Relaxed structures from a DFT study of interstitial O at the Si core of the basal 90° Shockley partial in SiC (P63mc)

They can include metastable forms and reference structures, such as a clean host or a free molecule. Learned potentials proposed many of the starting structures, and made any amorphous part.

The defect in the dipole's cell (C448OSi448), relaxed in r2SCAN:
897
Lattice="19.5304 -20.1947 -1.4829 17.7455 20.1947 1.5496 0 0 12.3107" pbc="T T T"
C 7.017 -2.979 -0.085
Si 5.34 -2.252 -0.105
C 19.109 -17.969 -0.035
Si 20.905 -17.343 -0.036
C 15.688 -15.429 -0.015
C 20.986 -15.449 -0.012
Si 17.462 -14.803 -0.009
Si 22.778 -14.823 -0.005
C 17.499 -12.91 0.013
C 22.816 -12.916 0.022
Si 15.735 -12.28 0.014
Si 21.042 -12.284 0.02
Si 26.39 -12.309 0.045
C 10.428 -10.42 0.024
C 15.735 -10.4 0.033
C 21.053 -10.388 0.04
Si 13.961 -9.783 0.034
Si 19.271 -9.76 0.041
Si 24.621 -9.74 0.049
C 8.649 -7.953 0.005
Si 10.421 -7.359 0.038
C 31.841 -5.331 0.034
Si 6.939 -4.853 -0.033
Si 28.196 -4.58 0.024
C 33.787 -2.818 0.004
C 28.196 -2.613 -0.036
Si 32.033 -2.158 -0.005
C 26.401 -10.39 0.051
C 13.939 -7.904 0.052
C 19.248 -7.863 0.061
C 24.619 -7.822 0.063
C 29.987 -7.836 0.057
Si 15.693 -7.262 0.061
Si 21.02 -7.228 0.066
Si 26.403 -7.166 0.062
C 10.413 -5.51 0.062
C 15.64 -5.378 0.087
C 20.961 -5.337 0.089
C 26.387 -5.239 0.073
Si 12.138 -4.821 0.085
Si 17.385 -4.728 0.092
Si 22.728 -4.688 0.098
C 12.082 -2.936 0.133
C 17.265 -2.835 0.118
C 22.579 -2.795 0.145
Si 15.471 -2.219 0.127
Si 20.761 -2.183 0.13
Si 26.216 -2.058 0.116
C 20.544 -0.299 0.149
Si 18.745 0.326 0.135
Si 10.32 -2.408 0.156
C 15.243 -0.334 0.155
Si 13.418 0.278 0.2
Si 24.023 0.381 0.191
C 25.83 -0.207 0.289
C 9.895 -0.574 0.452
C 8.31 -0.558 1.1
C 29.622 -0.201 1.298
C 4.448 -2.875 1.446
Si 7.893 -2.391 1.441
Si 2.727 -2.212 1.449
C 2.94 -0.316 1.41
Si 4.765 0.295 1.363
Si 31.417 0.379 1.423
C 4.941 2.187 1.428
Si 6.779 2.77 1.438
Si 18.247 -17.333 1.505
C 23.658 -15.467 1.53
C 18.329 -15.442 1.526
Si 14.831 -14.782 1.528
Si 20.111 -14.811 1.531
C 14.855 -12.899 1.55
Si 7.769 -7.351 1.538
C 7.783 -5.495 1.521
C 31.02 -2.764 1.525
Si 34.701 -2.187 1.53
Si 29.221 -2.058 1.487
C 34.896 -0.293 1.491
Si 36.696 0.334 1.5
C 31.585 2.268 1.498
Si 33.36 2.878 1.511
Si 28.161 3.012 1.524
C 6.82 4.68 1.494
C 28.175 4.862 1.54
Si 29.945 5.444 1.538
Si 10.436 10.433 1.545
C 15.809 12.307 1.529
C 21.104 12.284 1.533
Si 17.593 12.931 1.526
Si 22.876 12.887 1.534
Si 12.257 12.964 1.531
C 17.658 14.823 1.505
C 22.914 14.764 1.51
Si 14.126 15.479 1.506
Si 19.447 15.452 1.5
C 19.571 17.35 1.469
Si 17.83 17.996 1.47
C 20.152 -12.911 1.555
C 25.489 -12.94 1.576
Si 13.089 -12.278 1.551
Si 18.382 -12.284 1.556
Si 23.713 -12.29 1.567
C 13.087 -10.411 1.568
C 18.388 -10.395 1.576
C 23.727 -10.383 1.583
Si 11.312 -9.811 1.566
Si 16.612 -9.768 1.576
Si 21.943 -9.75 1.583
Si 27.294 -9.741 1.593
C 11.301 -7.949 1.577
C 16.586 -7.878 1.597
C 21.929 -7.846 1.602
C 27.3 -7.81 1.599
Si 13.052 -7.302 1.593
Si 18.349 -7.244 1.603
Si 23.708 -7.202 1.607
Si 29.089 -7.171 1.588
C 13.017 -5.428 1.62
C 18.289 -5.356 1.627
C 23.665 -5.301 1.627
C 29.104 -5.237 1.573
Si 9.544 -4.918 1.602
Si 14.748 -4.754 1.63
Si 20.046 -4.712 1.634
Si 30.941 -4.665 1.561
Si 25.449 -4.635 1.629
C 10.506 2.085 1.648
C 21.237 2.234 1.647
C 26.421 2.391 1.639
Si 12.298 2.769 1.648
Si 17.688 2.84 1.643
Si 22.976 2.882 1.647
C 12.233 4.672 1.604
C 17.607 4.728 1.613
C 22.913 4.765 1.612
Si 8.626 5.289 1.561
Si 14.017 5.331 1.604
Si 19.371 5.369 1.609
Si 24.657 5.433 1.598
C 8.636 7.222 1.554
C 13.991 7.238 1.579
C 19.336 7.26 1.584
C 24.64 7.302 1.579
C 29.952 7.314 1.559
Si 12.205 7.862 1.569
Si 17.557 7.88 1.579
Si 22.867 7.897 1.581
Si 28.178 7.917 1.563
C 12.211 9.774 1.55
C 17.553 9.771 1.557
C 22.857 9.768 1.563
Si 15.78 10.405 1.55
Si 21.091 10.398 1.556
Si 26.398 10.378 1.566
C 9.559 -3.088 1.666
C 14.644 -2.862 1.663
C 19.913 -2.82 1.663
C 25.351 -2.735 1.664
Si 12.862 -2.261 1.682
Si 18.108 -2.201 1.66
Si 23.475 -2.148 1.671
C 17.901 -0.316 1.674
C 23.205 -0.271 1.721
Si 16.091 0.309 1.685
Si 21.401 0.343 1.684
C 15.927 2.202 1.652
C 12.569 -0.378 1.765
Si 10.7 0.185 1.892
Si 26.615 0.546 1.88
Si 7.494 0.208 2.747
Si 28.832 0.539 2.804
C 5.625 -0.358 2.874
C 19.108 -17.969 3.041
Si 20.905 -17.343 3.041
Si 6.94 -4.853 3.045
C 7.017 -2.979 2.993
Si 5.341 -2.252 2.973
C 32.245 -0.267 2.978
Si 2.083 0.323 2.957
Si 34.044 0.347 3.021
C 7.685 2.107 2.967
C 2.246 2.216 2.981
C 34.207 2.237 3.048
C 29.003 2.386 3.043
Si 4.059 2.83 2.975
Si 30.764 2.936 3.045
Si 5.931 5.337 3.034
C 14.996 14.835 3.047
C 20.299 14.807 3.043
Si 22.079 15.423 3.04
Si 16.796 15.464 3.041
C 16.922 17.361 3.017
C 15.688 -15.429 3.063
C 20.985 -15.449 3.066
Si 17.462 -14.804 3.069
Si 22.778 -14.823 3.073
C 17.499 -12.91 3.09
C 22.816 -12.917 3.1
Si 15.734 -12.28 3.092
Si 21.042 -12.284 3.098
Si 26.39 -12.309 3.123
C 10.428 -10.42 3.102
C 15.735 -10.4 3.111
C 21.053 -10.388 3.118
C 26.401 -10.39 3.129
Si 13.961 -9.784 3.111
Si 19.272 -9.759 3.119
Si 24.621 -9.741 3.127
C 8.649 -7.954 3.083
C 13.939 -7.905 3.13
C 19.25 -7.862 3.139
C 24.618 -7.823 3.142
C 29.981 -7.827 3.127
Si 10.421 -7.359 3.115
Si 15.693 -7.262 3.139
Si 21.021 -7.227 3.144
Si 26.403 -7.17 3.144
C 10.412 -5.51 3.139
C 31.828 -5.322 3.101
Si 28.188 -4.577 3.111
C 33.756 -2.814 3.067
C 28.177 -2.604 3.074
Si 31.984 -2.155 3.052
Si 9.542 2.694 3.139
C 9.526 4.628 3.118
C 14.93 4.71 3.149
C 25.539 4.831 3.137
C 30.809 4.809 3.072
Si 11.318 5.297 3.133
Si 16.703 5.354 3.146
Si 22.023 5.385 3.146
Si 27.297 5.46 3.092
C 11.31 7.22 3.11
C 16.669 7.252 3.121
C 21.992 7.27 3.122
C 27.293 7.322 3.101
Si 9.531 7.866 3.095
Si 14.884 7.871 3.114
Si 20.217 7.886 3.119
Si 25.518 7.911 3.113
C 9.538 9.789 3.083
C 14.886 9.769 3.093
C 20.209 9.769 3.098
C 25.512 9.772 3.106
Si 13.11 10.412 3.087
Si 18.441 10.403 3.091
Si 23.739 10.387 3.099
C 13.139 12.321 3.071
C 18.465 12.298 3.068
C 23.742 12.259 3.079
Si 14.932 12.94 3.065
Si 20.241 12.919 3.067
C 15.639 -5.378 3.164
C 20.966 -5.335 3.166
C 26.387 -5.248 3.158
Si 12.138 -4.821 3.163
Si 17.385 -4.729 3.169
Si 22.736 -4.687 3.174
C 12.081 -2.936 3.211
C 17.262 -2.837 3.194
C 22.614 -2.793 3.205
Si 10.32 -2.408 3.234
Si 15.469 -2.22 3.204
Si 20.78 -2.184 3.199
Si 26.223 -2.07 3.213
C 15.241 -0.335 3.232
C 20.561 -0.301 3.218
Si 18.754 0.325 3.208
C 13.237 2.17 3.2
C 18.594 2.217 3.184
C 23.857 2.264 3.192
Si 15.01 2.818 3.184
Si 20.345 2.855 3.181
Si 25.563 2.97 3.177
C 20.267 4.741 3.152
Si 13.417 0.278 3.277
Si 24.036 0.374 3.274
C 25.833 -0.216 3.379
C 9.895 -0.574 3.529
C 8.31 -0.558 4.178
C 29.624 -0.201 4.383
Si 4.765 0.295 4.441
C 4.448 -2.875 4.524
Si 7.893 -2.391 4.519
Si 2.727 -2.212 4.526
C 2.94 -0.316 4.487
Si 31.416 0.38 4.504
C 4.941 2.187 4.506
Si 6.779 2.77 4.515
C 19.573 17.349 4.545
Si 17.834 17.996 4.546
C 18.02 19.893 4.52
Si 18.248 -17.333 4.583
C 23.658 -15.467 4.608
C 18.329 -15.442 4.604
Si 14.83 -14.783 4.606
Si 20.111 -14.811 4.608
C 14.855 -12.9 4.627
C 20.152 -12.911 4.632
Si 13.089 -12.278 4.63
Si 18.382 -12.284 4.633
Si 23.713 -12.29 4.645
C 13.087 -10.411 4.646
Si 11.312 -9.811 4.644
Si 7.769 -7.351 4.616
C 7.783 -5.496 4.598
Si 30.941 -4.667 4.636
C 31.02 -2.765 4.604
Si 34.7 -2.188 4.593
Si 29.221 -2.058 4.576
C 34.892 -0.292 4.564
Si 36.694 0.334 4.576
C 31.585 2.268 4.577
Si 33.36 2.878 4.589
Si 28.161 3.011 4.607
C 6.82 4.679 4.571
C 28.175 4.86 4.621
Si 8.626 5.289 4.638
Si 29.945 5.443 4.618
C 8.636 7.221 4.632
C 29.952 7.313 4.637
Si 12.204 7.863 4.647
Si 28.178 7.916 4.641
C 12.209 9.775 4.627
C 17.554 9.77 4.634
C 22.857 9.768 4.64
Si 10.433 10.437 4.62
Si 15.781 10.404 4.627
Si 21.091 10.398 4.633
Si 26.398 10.378 4.644
C 15.811 12.305 4.606
C 21.105 12.284 4.611
Si 17.594 12.93 4.603
Si 22.876 12.887 4.612
Si 12.253 12.969 4.603
C 17.66 14.822 4.581
C 22.915 14.764 4.588
Si 14.116 15.481 4.578
Si 19.449 15.452 4.577
C 25.489 -12.94 4.654
C 18.388 -10.395 4.653
C 23.727 -10.383 4.661
Si 16.612 -9.768 4.654
Si 21.943 -9.75 4.661
Si 27.294 -9.742 4.672
C 11.301 -7.949 4.655
C 16.586 -7.878 4.674
C 21.929 -7.846 4.68
C 27.3 -7.811 4.68
Si 13.052 -7.302 4.67
Si 18.349 -7.244 4.681
Si 23.708 -7.202 4.686
Si 29.089 -7.172 4.665
C 13.017 -5.428 4.698
C 18.289 -5.356 4.703
C 23.665 -5.302 4.707
C 29.104 -5.238 4.652
Si 9.544 -4.918 4.679
Si 14.748 -4.754 4.707
Si 20.046 -4.712 4.709
Si 25.449 -4.635 4.713
C 9.559 -3.088 4.744
C 14.644 -2.862 4.74
C 19.914 -2.82 4.729
Si 18.109 -2.201 4.731
Si 23.476 -2.148 4.749
C 17.901 -0.316 4.745
C 10.506 2.085 4.726
C 15.927 2.202 4.728
C 21.236 2.234 4.724
C 26.422 2.388 4.72
Si 12.298 2.769 4.725
Si 17.688 2.839 4.717
Si 22.975 2.882 4.723
C 12.233 4.672 4.682
C 17.607 4.728 4.689
C 22.913 4.765 4.688
Si 14.016 5.331 4.681
Si 19.371 5.368 4.684
Si 24.657 5.433 4.674
C 13.991 7.238 4.656
C 19.336 7.26 4.661
C 24.64 7.302 4.655
Si 17.557 7.88 4.656
Si 22.867 7.897 4.656
C 25.353 -2.736 4.758
Si 12.862 -2.261 4.76
C 12.569 -0.378 4.843
C 23.204 -0.272 4.799
Si 16.091 0.309 4.76
Si 21.401 0.343 4.759
Si 10.7 0.185 4.97
Si 26.613 0.543 4.969
Si 7.494 0.208 5.825
Si 28.829 0.53 5.891
C 5.625 -0.358 5.951
Si 2.082 0.323 6.034
C 7.685 2.107 6.045
C 19.109 -17.969 6.119
Si 20.905 -17.343 6.119
C 15.689 -15.429 6.141
C 20.986 -15.449 6.144
Si 17.462 -14.804 6.146
Si 6.939 -4.853 6.123
C 7.017 -2.979 6.071
C 33.785 -2.818 6.131
Si 5.34 -2.252 6.051
Si 32.03 -2.161 6.109
C 32.248 -0.268 6.057
Si 34.046 0.348 6.099
C 2.245 2.215 6.058
C 34.209 2.237 6.125
C 29.002 2.38 6.127
Si 4.058 2.83 6.053
Si 30.762 2.933 6.125
Si 5.931 5.337 6.111
C 13.139 12.32 6.141
C 18.465 12.299 6.146
Si 14.932 12.939 6.139
Si 20.241 12.919 6.145
C 14.996 14.835 6.116
C 20.299 14.807 6.121
Si 22.079 15.423 6.118
Si 16.796 15.464 6.114
C 16.921 17.362 6.085
Si 22.778 -14.823 6.151
C 17.499 -12.91 6.168
C 22.816 -12.917 6.178
Si 15.734 -12.281 6.17
Si 21.042 -12.284 6.176
Si 26.39 -12.31 6.201
C 10.428 -10.42 6.18
C 15.735 -10.401 6.189
C 21.053 -10.388 6.195
C 26.401 -10.391 6.207
Si 13.961 -9.784 6.189
Si 19.271 -9.76 6.196
Si 24.621 -9.741 6.205
C 8.649 -7.954 6.161
C 13.939 -7.904 6.207
C 19.248 -7.863 6.217
C 24.619 -7.822 6.222
C 29.988 -7.839 6.197
Si 10.421 -7.359 6.193
Si 15.694 -7.262 6.216
Si 21.02 -7.229 6.222
Si 26.403 -7.167 6.225
C 10.412 -5.51 6.217
C 15.64 -5.378 6.241
C 20.961 -5.337 6.244
C 31.841 -5.334 6.167
C 26.387 -5.24 6.245
Si 12.138 -4.821 6.241
Si 17.385 -4.728 6.246
Si 28.196 -4.581 6.196
C 28.196 -2.614 6.179
Si 9.542 2.694 6.217
C 9.526 4.628 6.196
C 14.93 4.71 6.226
C 20.265 4.743 6.227
C 25.537 4.836 6.214
C 30.809 4.808 6.151
Si 11.318 5.297 6.211
Si 16.704 5.354 6.223
Si 22.02 5.391 6.22
Si 27.296 5.46 6.171
C 11.31 7.22 6.188
C 16.67 7.252 6.198
C 21.991 7.274 6.198
C 27.293 7.322 6.179
Si 9.531 7.866 6.171
Si 14.885 7.871 6.192
Si 20.217 7.887 6.196
Si 25.518 7.912 6.19
C 9.538 9.788 6.158
C 14.887 9.769 6.169
C 20.209 9.769 6.175
C 25.512 9.772 6.184
Si 13.111 10.411 6.161
Si 18.441 10.404 6.169
Si 23.739 10.386 6.176
C 23.742 12.259 6.156
Si 22.728 -4.688 6.25
C 12.082 -2.936 6.289
C 17.265 -2.835 6.27
C 22.581 -2.794 6.267
Si 10.32 -2.408 6.312
Si 15.471 -2.219 6.28
Si 20.762 -2.183 6.267
Si 26.216 -2.061 6.316
C 15.243 -0.334 6.308
C 20.545 -0.3 6.287
Si 18.746 0.326 6.281
C 13.238 2.17 6.277
C 18.589 2.218 6.259
C 23.85 2.271 6.272
Si 15.01 2.818 6.261
Si 20.339 2.858 6.255
Si 25.557 2.976 6.255
Si 13.418 0.278 6.354
Si 24.022 0.38 6.355
C 25.821 -0.209 6.468
C 9.895 -0.574 6.607
C 8.31 -0.558 7.256
C 29.622 -0.215 7.473
Si 4.764 0.295 7.518
C 4.446 -2.875 7.602
C 31.121 -2.789 7.647
Si 7.893 -2.391 7.597
Si 2.725 -2.212 7.604
Si 29.38 -2.094 7.601
C 2.939 -0.316 7.564
C 34.895 -0.293 7.641
Si 31.416 0.38 7.587
C 4.941 2.187 7.583
Si 6.779 2.771 7.593
C 6.82 4.68 7.649
Si 14.125 15.478 7.649
C 19.57 17.35 7.622
Si 17.83 17.996 7.621
C 18.018 19.892 7.596
Si 18.249 -17.333 7.661
C 23.658 -15.467 7.686
C 18.33 -15.442 7.681
Si 14.83 -14.784 7.683
Si 20.111 -14.811 7.686
C 14.855 -12.9 7.705
C 20.152 -12.911 7.71
C 25.489 -12.94 7.732
Si 13.089 -12.278 7.707
Si 18.382 -12.284 7.711
Si 23.714 -12.289 7.723
C 13.087 -10.411 7.723
C 18.388 -10.395 7.731
C 23.727 -10.382 7.74
Si 11.312 -9.811 7.721
Si 16.612 -9.768 7.732
Si 21.942 -9.751 7.739
Si 27.295 -9.742 7.749
C 11.301 -7.949 7.732
Si 7.769 -7.351 7.693
Si 13.052 -7.301 7.748
Si 29.103 -7.19 7.734
C 7.783 -5.496 7.676
C 29.136 -5.274 7.713
Si 30.971 -4.684 7.704
Si 34.702 -2.188 7.672
Si 36.695 0.334 7.653
C 31.588 2.267 7.655
Si 33.361 2.877 7.667
Si 28.157 3.007 7.689
C 28.174 4.859 7.699
Si 8.626 5.289 7.716
Si 29.944 5.442 7.696
C 8.636 7.221 7.71
C 13.992 7.238 7.734
C 19.337 7.261 7.739
C 24.639 7.305 7.733
C 29.952 7.313 7.715
Si 12.205 7.862 7.724
Si 17.557 7.88 7.734
Si 22.866 7.898 7.734
Si 28.178 7.917 7.719
C 12.212 9.773 7.704
C 17.553 9.771 7.712
C 22.857 9.769 7.718
Si 10.436 10.432 7.694
Si 15.781 10.405 7.705
Si 21.09 10.398 7.711
Si 26.398 10.378 7.721
C 15.809 12.306 7.682
C 21.104 12.284 7.688
Si 17.593 12.931 7.68
Si 22.876 12.887 7.69
Si 12.257 12.962 7.675
C 17.658 14.823 7.658
C 22.914 14.764 7.666
Si 19.447 15.452 7.654
C 16.586 -7.878 7.752
C 21.927 -7.847 7.758
C 27.306 -7.811 7.756
Si 18.348 -7.243 7.758
Si 23.706 -7.202 7.763
C 13.017 -5.427 7.775
C 18.288 -5.355 7.781
C 23.659 -5.304 7.786
Si 9.544 -4.919 7.757
Si 14.748 -4.754 7.785
Si 20.044 -4.711 7.787
Si 25.434 -4.624 7.793
C 9.559 -3.088 7.822
C 14.645 -2.861 7.818
C 19.914 -2.817 7.809
C 25.255 -2.729 7.815
Si 12.863 -2.261 7.837
Si 18.108 -2.199 7.811
Si 23.411 -2.143 7.806
C 17.901 -0.314 7.824
Si 16.091 0.31 7.838
Si 21.375 0.35 7.829
C 10.506 2.085 7.804
C 15.927 2.203 7.806
C 21.223 2.24 7.799
C 26.41 2.401 7.797
Si 12.298 2.769 7.803
Si 17.688 2.84 7.795
Si 22.957 2.9 7.795
C 12.234 4.672 7.759
C 17.607 4.728 7.767
C 22.906 4.777 7.762
Si 14.017 5.331 7.759
Si 19.371 5.369 7.762
Si 24.654 5.437 7.751
C 12.57 -0.378 7.92
C 23.16 -0.261 7.867
Si 10.701 0.186 8.047
Si 26.576 0.56 8.061
Si 7.494 0.208 8.902
C 5.624 -0.358 9.029
Si 28.797 0.509 8.984
C 7.016 -2.979 9.149
Si 5.34 -2.252 9.128
C 32.258 -0.272 9.133
Si 2.082 0.323 9.112
C 7.685 2.107 9.123
C 2.245 2.215 9.136
Si 4.059 2.829 9.13
C 19.109 -17.969 9.197
Si 20.906 -17.343 9.197
C 15.689 -15.429 9.218
C 20.986 -15.449 9.221
Si 17.462 -14.804 9.224
Si 22.778 -14.823 9.228
C 17.499 -12.91 9.246
Si 15.734 -12.281 9.247
C 8.649 -7.953 9.238
Si 6.939 -4.853 9.2
C 33.787 -2.819 9.222
C 28.589 -2.739 9.202
Si 32.032 -2.162 9.205
Si 34.052 0.346 9.176
C 34.211 2.236 9.203
C 29.004 2.37 9.202
Si 30.761 2.929 9.202
C 30.809 4.806 9.228
Si 5.931 5.337 9.189
Si 27.294 5.462 9.247
Si 9.531 7.866 9.249
C 9.54 9.789 9.236
C 14.887 9.769 9.247
Si 13.111 10.411 9.24
Si 18.44 10.404 9.247
C 13.139 12.321 9.22
C 18.464 12.299 9.224
C 23.742 12.259 9.234
Si 14.931 12.94 9.217
Si 20.24 12.919 9.222
C 14.995 14.836 9.195
C 20.298 14.808 9.198
Si 22.078 15.423 9.195
Si 16.796 15.464 9.192
C 16.922 17.361 9.165
C 22.816 -12.917 9.255
Si 21.042 -12.284 9.253
Si 26.39 -12.31 9.278
C 10.428 -10.42 9.257
C 15.735 -10.4 9.266
C 21.052 -10.388 9.273
C 26.402 -10.39 9.284
Si 13.961 -9.783 9.266
Si 19.271 -9.76 9.274
Si 24.624 -9.738 9.282
C 13.939 -7.904 9.285
C 19.248 -7.863 9.294
C 24.624 -7.816 9.298
C 29.988 -7.836 9.283
Si 10.421 -7.359 9.271
Si 15.693 -7.261 9.294
Si 21.019 -7.228 9.3
Si 26.412 -7.16 9.299
C 10.413 -5.51 9.295
C 15.64 -5.377 9.319
C 20.958 -5.336 9.322
C 31.843 -5.33 9.257
C 26.407 -5.213 9.314
Si 12.138 -4.821 9.318
Si 17.385 -4.728 9.325
Si 22.724 -4.686 9.329
Si 28.261 -4.637 9.263
C 17.266 -2.835 9.349
O 27.481 -1.831 9.297
C 18.588 2.219 9.339
C 23.816 2.31 9.345
Si 9.542 2.694 9.294
Si 15.01 2.818 9.34
Si 20.337 2.859 9.336
Si 25.544 2.981 9.331
C 9.526 4.628 9.273
C 14.93 4.71 9.304
C 20.265 4.744 9.307
C 25.533 4.84 9.292
Si 11.318 5.297 9.288
Si 16.704 5.354 9.301
Si 22.02 5.391 9.302
C 11.311 7.22 9.265
C 16.67 7.252 9.276
C 21.991 7.274 9.278
C 27.292 7.323 9.256
Si 14.885 7.871 9.27
Si 20.217 7.887 9.274
Si 25.517 7.912 9.268
C 20.208 9.77 9.253
C 25.511 9.773 9.262
Si 23.739 10.387 9.254
C 12.082 -2.936 9.366
C 22.582 -2.79 9.361
Si 10.32 -2.408 9.389
Si 15.472 -2.219 9.359
Si 20.76 -2.179 9.354
Si 25.861 -1.936 9.385
C 15.243 -0.334 9.387
C 20.545 -0.295 9.373
Si 13.418 0.278 9.432
Si 18.745 0.327 9.363
Si 23.932 0.44 9.425
C 13.238 2.17 9.355
C 25.667 -0.111 9.531
C 9.895 -0.574 9.685
C 8.31 -0.558 10.333
C 29.652 -0.219 10.543
C 2.939 -0.316 10.642
Si 4.765 0.295 10.596
Si 18.249 -17.333 10.739
C 4.446 -2.875 10.68
Si 7.893 -2.391 10.674
Si 2.725 -2.212 10.682
C 34.896 -0.293 10.722
Si 36.696 0.334 10.732
Si 31.43 0.376 10.661
C 4.941 2.187 10.661
C 31.59 2.266 10.732
Si 6.779 2.77 10.67
Si 33.363 2.877 10.744
C 6.82 4.68 10.726
C 17.657 14.823 10.737
C 22.914 14.764 10.743
Si 14.128 15.479 10.733
Si 19.447 15.453 10.732
C 19.57 17.35 10.7
Si 17.83 17.996 10.701
C 18.018 19.892 10.674
C 23.658 -15.467 10.763
C 18.33 -15.441 10.759
Si 14.83 -14.783 10.76
Si 20.111 -14.81 10.764
C 14.855 -12.9 10.782
C 20.152 -12.911 10.788
C 25.489 -12.94 10.809
Si 13.089 -12.278 10.784
Si 18.382 -12.284 10.788
Si 23.714 -12.289 10.799
C 13.087 -10.411 10.801
C 18.388 -10.395 10.808
C 23.727 -10.382 10.815
Si 11.312 -9.811 10.799
Si 16.612 -9.768 10.809
Si 21.943 -9.75 10.816
Si 27.295 -9.742 10.826
C 11.301 -7.949 10.81
C 16.586 -7.878 10.83
C 21.928 -7.846 10.834
C 27.306 -7.81 10.833
Si 7.769 -7.351 10.771
Si 13.052 -7.301 10.826
Si 18.348 -7.243 10.836
Si 23.706 -7.201 10.839
Si 29.102 -7.187 10.828
C 7.783 -5.495 10.754
C 29.134 -5.269 10.819
Si 9.544 -4.918 10.835
Si 30.971 -4.681 10.803
C 31.125 -2.786 10.789
Si 34.702 -2.188 10.76
Si 29.387 -2.085 10.766
Si 28.157 3.013 10.755
C 12.234 4.672 10.837
C 17.607 4.728 10.846
C 22.906 4.777 10.849
C 28.174 4.863 10.773
Si 8.626 5.29 10.794
Si 14.017 5.331 10.837
Si 19.371 5.369 10.842
Si 24.654 5.437 10.832
Si 29.944 5.444 10.771
C 8.637 7.222 10.787
C 13.992 7.238 10.812
C 19.337 7.261 10.817
C 24.639 7.305 10.812
C 29.952 7.314 10.792
Si 12.205 7.862 10.802
Si 17.557 7.88 10.812
Si 22.865 7.898 10.814
Si 28.178 7.917 10.796
C 12.212 9.773 10.782
C 17.553 9.771 10.79
C 22.857 9.769 10.796
Si 10.437 10.433 10.775
Si 15.78 10.405 10.783
Si 21.09 10.399 10.789
Si 26.398 10.378 10.799
C 15.808 12.307 10.761
C 21.104 12.285 10.766
Si 17.592 12.931 10.759
Si 22.875 12.887 10.768
Si 12.258 12.963 10.759
C 13.017 -5.427 10.853
C 18.288 -5.355 10.86
C 23.66 -5.302 10.858
Si 14.748 -4.754 10.863
Si 20.044 -4.711 10.866
Si 25.436 -4.623 10.86
C 9.559 -3.088 10.899
C 14.645 -2.861 10.896
C 19.914 -2.817 10.893
C 25.252 -2.727 10.93
Si 12.863 -2.261 10.915
Si 18.108 -2.199 10.891
Si 23.406 -2.141 10.926
C 17.901 -0.314 10.906
Si 16.091 0.31 10.917
Si 21.374 0.349 10.926
C 10.506 2.085 10.881
C 15.927 2.203 10.884
C 21.224 2.24 10.883
C 26.415 2.404 10.868
Si 12.298 2.769 10.881
Si 17.688 2.84 10.875
Si 22.958 2.9 10.885
C 12.57 -0.378 10.998
C 23.159 -0.261 10.963
Si 10.701 0.186 11.125
Si 26.584 0.555 11.084
Si 7.494 0.208 11.98
Si 28.827 0.53 12.022
C 5.625 -0.358 12.106
C 32.26 -0.269 12.216
Si 2.082 0.323 12.19
C 7.685 2.107 12.2
C 2.245 2.215 12.214
Si 4.059 2.83 12.208
C 16.922 17.361 12.247
Si 34.052 0.347 12.257
C 34.211 2.237 12.281
C 29 2.38 12.272
Si 30.762 2.932 12.276
C 30.808 4.808 12.305
Si 5.931 5.337 12.267
Si 27.296 5.462 12.324
C 11.31 7.22 12.343
C 27.292 7.323 12.333
Si 9.531 7.867 12.327
Si 14.885 7.871 12.348
Si 25.518 7.912 12.347
C 9.54 9.789 12.316
C 14.886 9.77 12.326
C 20.208 9.77 12.331
C 25.511 9.772 12.34
Si 13.111 10.411 12.319
Si 18.44 10.404 12.325
Si 23.739 10.387 12.332
C 13.138 12.322 12.302
C 18.464 12.299 12.302
C 23.742 12.259 12.312
Si 14.931 12.94 12.298
Si 20.24 12.919 12.3
C 14.995 14.836 12.278
C 20.298 14.808 12.276
Si 22.078 15.423 12.273
Si 16.796 15.464 12.273
C 13.238 2.17 12.433
C 18.589 2.218 12.419
C 23.852 2.271 12.421
Si 9.542 2.694 12.372
Si 15.01 2.818 12.418
Si 20.339 2.858 12.417
Si 25.559 2.975 12.408
C 9.526 4.628 12.351
C 14.93 4.71 12.382
C 20.265 4.743 12.387
C 25.537 4.835 12.371
Si 11.318 5.297 12.366
Si 16.704 5.354 12.379
Si 22.02 5.391 12.383
C 16.67 7.252 12.354
C 21.991 7.274 12.358
Si 20.216 7.887 12.353
C 18.018 19.893 13.754
